Computed values

Crystal  Symmetry  Case  Method  Remark  Computed E_gap [eV]  experimental value
InSc2O  R-3m, no. 166  at 1.5 GPa  r²SCAN  -  0.00  -
TiCs2F2I4  C2/m, no. 12  -  HSE06  -  1.93  -
ScCa3NSb2  Immm, no. 71  -0.5% uniaxial strain along [010]  HSE06  -  0.49  -
Al3In3P2Bi3Sb  Pmm2  -  GGA-PBEsol  -  0.00  -
C14H24N2NiO15P4  C2/c, no. 15  -  r²SCAN+rVV10  -  2.98  -
Sn2Zr5C3  R-3m, no. 166  on the lattice of Zr5Zn2C3  HSE06  -  0.00  -
BiCsF4  C2, no. 5  -  HSE06  doubtful: it relaxed to a cell whose proportions differ from the given one's by over 8%  6.28  -
CoIrLaO6  P312, no. 149  at 4 GPa  r²SCAN  -  0.00  -
TaMoTiC3  P3m1, no. 156  -2% uniaxial strain along [0001]  HSEsol  -  0.00  -
scheelite NbYO4  -  -  r²SCAN  -  4.33  NbYO4 (C2/c): band gap = 4.1 eV
BeCd5S3Te3  Cm, no. 8  -  r²SCAN  -  1.22  -
BiAlTe  Pnma, no. 62  on the lattice of InBiTe  HSE06  -  1.10  -